Calculated properties

Within r²SCAN, NiAs-type AlP (P63/mmc) is found to have an atomic volume of 16.0 Å^3/atom.